gas-phase dissociation SiH2Ph⁺ → SiH2⁺ + Ph
functional: ωB97M-V//ωB97X-D3(BJ)
remark: not checked against measurements
dissociation energy at 0 K: 5.52 eV

IrH(PF3)3⁺ → Ir(PF3)3⁺ + H (gas phase)
functional: ωB97M-V//ωB97X-D3(BJ)
remark: not checked against measurements
dissociation energy at 0 K: 2.70 eV

gas-phase reaction FeOBr⁻ → FeBr + O⁻
functional: ωB97M-V//ωB97X-D3(BJ)
remark: not checked against measurements; unsure, as CCSD(T) disagrees; a ground state's spin is unsure
dissociation energy at 0 K: 5.79 eV

the gas-phase dissociation InMe2(tBu)⁺ → InMe2 + tBu⁺
functional: ωB97M-V//ωB97X-D3(BJ)
remark: not checked against measurements
dissociation energy at 0 K: 1.79 eV

gas-phase reaction BF2Br⁻ → BFBr + F⁻
functional: ωB97M-V//ωB97X-D3(BJ)
remark: not checked against measurements; the ion is at best metastable
dissociation energy at 0 K: 3.86 eV

AuF⁻(g) → Au⁻(g) + F(g)
functional: ωB97M-V//ωB97X-D3(BJ)
remark: not checked against measurements; unsure, as CCSD(T) disagrees
dissociation energy at 0 K: 3.24 eV

the gas-phase dissociation AsMe2(SMe)⁺ → AsMe(SMe)⁺ + CH3
functional: ωB97M-V//ωB97X-D3(BJ)
remark: not checked against measurements
dissociation energy at 0 K: 1.75 eV

gas-phase dissociation Ir(hfac)⁻ → Ir⁻ + hfac, hfac: hexafluoroacetylacetonato
functional: ωB97M-V//ωB97X-D3(BJ)
remark: not checked against measurements; spin-contaminated
dissociation energy at 0 K: 3.71 eV

Cl atom loss from gas-phase PtCl2(CO)⁻ to give PtCl(CO)⁻
functional: ωB97M-V//ωB97X-D3(BJ)
remark: not checked against measurements
dissociation energy at 0 K: 2.25 eV

gas-phase unimolecular decomposition of the TaCl3Br cation to TaCl3 + Br⁺
functional: ωB97M-V//ωB97X-D3(BJ)
remark: not checked against measurements; includes a large, rough spin-orbit shift; a ground state's spin is unsure; spin-contaminated
dissociation energy at 0 K: 8.03 eV

gas-phase reaction PF5⁻ → PF4 + F⁻
functional: ωB97M-V//ωB97X-D3(BJ)
remark: not checked against measurements
dissociation energy at 0 K: 3.16 eV

gas-phase dissociation Hf(iPr)(OMe)3⁺ → Hf(OMe)3 + iPr⁺
functional: ωB97M-V//ωB97X-D3(BJ)
remark: not checked against measurements
dissociation energy at 0 K: 2.94 eV

gas-phase dissociation Zr(CH2tBu)Cl3⁺ (rearranged) → ZrCl3 + CH2tBu⁺ (rearranged)
functional: ωB97M-V//ωB97X-D3(BJ)
remark: not checked against measurements
dissociation energy at 0 K: 0.57 eV

reaction GeOBr⁺(g, rearranged) → GeBr(g) + O⁺(g)
functional: ωB97M-V//ωB97X-D3(BJ)
remark: not checked against measurements
dissociation energy at 0 K: 9.04 eV

gas-phase dissociation Ir(MeCp)2⁻ → Ir(MeCp) + MeCp⁻
functional: ωB97M-V//ωB97X-D3(BJ)
remark: not checked against measurements
dissociation energy at 0 K: 3.37 eV

gas-phase dissociation ZrF4(C2H4)⁺ (in loosely held pieces) → ZrF3(C2H4) + F⁺
functional: ωB97M-V//ωB97X-D3(BJ)
remark: not checked against measurements
dissociation energy at 0 K: 13.33 eV

IrFCl3⁺ → IrCl3⁺ + F (gas phase)
functional: ωB97M-V//ωB97X-D3(BJ)
remark: not checked against measurements; a ground state's spin is unsure
dissociation energy at 0 K: 2.61 eV

the gas-phase dissociation Ta(NtBu)Br2⁻ → Ta(NtBu)Br + Br⁻
functional: ωB97M-V//ωB97X-D3(BJ)
remark: not checked against measurements; a ground state's spin is unsure; spin-contaminated
dissociation energy at 0 K: 2.87 eV

the gas-phase dissociation HOCH2CH2OH⁺ → HOCHCH2OH⁺ + H, parent molecule: ethylene glycol
functional: ωB97M-V//ωB97X-D3(BJ)
remark: not checked against measurements
dissociation energy at 0 K: 1.02 eV

gas-phase reaction SO2F2⁻ → SOF2 + O⁻
functional: ωB97M-V//ωB97X-D3(BJ)
remark: not checked against measurements
dissociation energy at 0 K: 3.86 eV

formation of the Ru(OAc)⁻ product ion from gas-phase Ru(OAc)2⁻ by OAc loss
functional: ωB97M-V//ωB97X-D3(BJ)
remark: not checked against measurements
dissociation energy at 0 K: 4.85 eV

O atom loss from gas-phase ClO3⁻ to give ClO2⁻
functional: ωB97M-V//ωB97X-D3(BJ)
remark: not checked against measurements
dissociation energy at 0 K: 3.51 eV

gas-phase dissociation Ga(dmae)⁺ → Ga + dmae⁺ (rearranged), dmae: 2-dimethylaminoethoxo
functional: ωB97M-V//ωB97X-D3(BJ)
remark: not checked against measurements
dissociation energy at 0 K: 1.64 eV

gas-phase dissociation GeMe2(CF3)⁺ → GeMe2 + CF3⁺
functional: ωB97M-V//ωB97X-D3(BJ)
remark: not checked against measurements; a structure keeps a stray imaginary mode
dissociation energy at 0 K: 3.83 eV